Simulation summary

* KAlSTe (space group I212121): PBEsol+D3(BJ) (remark: doubtful: it relaxed to a cell whose proportions differ from the given one's by over 8%) mean atomic volume 28.6 A^3/atom